DFT results

When rhombohedral lanthanum gallate is calculated with r²SCAN, the centre wavenumber of the strongest Raman band is 279 cm⁻¹, the area % of the strongest Raman peak is 47, the scattering efficiency of the strongest Raman line is 69 ×10⁻⁹ per cm per sr, the total Raman scattering efficiency S is 150 ×10⁻⁹ per cm per sr and the ⟨ε_∞⟩ is 4.65.
We ran r²SCAN+rVV10 and r²SCAN on tetragonal BaTe2 (barium ditelluride) [I4/mcm] and found that its centre wavenumber of the strongest Raman band is 174 cm⁻¹, its area % of the strongest Raman peak is 70, its scattering efficiency of the strongest Raman line is 21000 ×10⁻⁹ per cm per sr, its total Raman scattering efficiency S is 30000 ×10⁻⁹ per cm per sr and its ⟨ε_∞⟩ is 7.51.
We ran r²SCAN+rVV10 and r²SCAN on 3R-tungsten disulfide [R3m] and found that its centre wavenumber of the strongest Raman band is 356 cm⁻¹, its area % of the strongest Raman peak is 56, its scattering efficiency of the strongest Raman line is 1800 ×10⁻⁹ per cm per sr, its total Raman scattering efficiency S is 3300 ×10⁻⁹ per cm per sr and its ⟨ε_∞⟩ is 10.71. When it is measured, the electronic permittivity is 6.8 (3R, along c, 77 K, derived from reflectance at 0.83 um, liquid-nitrogen temperature).
When AgZnAsO4 [I-4] is calculated with r²SCAN, the centre wavenumber of the strongest Raman band is 831 cm⁻¹, the area % of the strongest Raman peak is 49, the scattering efficiency of the strongest Raman line is 420 ×10⁻⁹ per cm per sr, the total Raman scattering efficiency S is 850 ×10⁻⁹ per cm per sr and the ⟨ε_∞⟩ is 3.45.
We ran r²SCAN on CaY4Si3O13 [P63] and found that its centre wavenumber of the strongest Raman band is 870 cm⁻¹, its area % of the strongest Raman peak is 18, its scattering efficiency of the strongest Raman line is 31 ×10⁻⁹ per cm per sr, its total Raman scattering efficiency S is 180 ×10⁻⁹ per cm per sr and its ⟨ε_∞⟩ is 3.39.
We ran r²SCAN on orthorhombic KSr4(BO3)3 [Ama2] and found that its centre wavenumber of the strongest Raman band is 917 cm⁻¹, its area % of the strongest Raman peak is 16, its scattering efficiency of the strongest Raman line is 11 ×10⁻⁹ per cm per sr, its total Raman scattering efficiency S is 67 ×10⁻⁹ per cm per sr and its ⟨ε_∞⟩ is 2.93.
When orthorhombic CaMg2CrN4 [Pmn21] is calculated with r²SCAN, the centre wavenumber of the strongest Raman band is 884 cm⁻¹, the area % of the strongest Raman peak is 41, the scattering efficiency of the strongest Raman line is 720 ×10⁻⁹ per cm per sr, the total Raman scattering efficiency S is 1800 ×10⁻⁹ per cm per sr and the ⟨ε_∞⟩ is 5.43.
When monoclinic KLiSi2O5 [P21] is calculated with r²SCAN, the centre wavenumber of the strongest Raman band is 557 cm⁻¹, the area % of the strongest Raman peak is 12, the scattering efficiency of the strongest Raman line is 8.3 ×10⁻⁹ per cm per sr, the total Raman scattering efficiency S is 71 ×10⁻⁹ per cm per sr and the ⟨ε_∞⟩ is 2.40.
When hexagonal LaInO3 (lanthanum indate) [P63cm] is calculated with r²SCAN, the centre wavenumber of the strongest Raman band is 584 cm⁻¹, the area % of the strongest Raman peak is 27, the scattering efficiency of the strongest Raman line is 160 ×10⁻⁹ per cm per sr, the total Raman scattering efficiency S is 580 ×10⁻⁹ per cm per sr and the ⟨ε_∞⟩ is 4.18.
When monoclinic Sr2Hf3S8 [C2/m] is calculated with r²SCAN+rVV10 and r²SCAN, the centre wavenumber of the strongest Raman band is 80 cm⁻¹, the area % of the strongest Raman peak is 15, the scattering efficiency of the strongest Raman line is 320 ×10⁻⁹ per cm per sr, the total Raman scattering efficiency S is 2100 ×10⁻⁹ per cm per sr and the ⟨ε_∞⟩ is 5.70.
When ZnBeGe2N4 [I-4] is calculated with r²SCAN, the centre wavenumber of the strongest Raman band is 600 cm⁻¹, the area % of the strongest Raman peak is 41, the scattering efficiency of the strongest Raman line is 290 ×10⁻⁹ per cm per sr, the total Raman scattering efficiency S is 710 ×10⁻⁹ per cm per sr and the ⟨ε_∞⟩ is 5.29.
When orthorhombic InOF (indium oxyfluoride) [Fddd] is calculated with r²SCAN, the centre wavenumber of the strongest Raman band is 277 cm⁻¹, the area % of the strongest Raman peak is 36, the scattering efficiency of the strongest Raman line is 15 ×10⁻⁹ per cm per sr, the total Raman scattering efficiency S is 40 ×10⁻⁹ per cm per sr and the ⟨ε_∞⟩ is 3.47.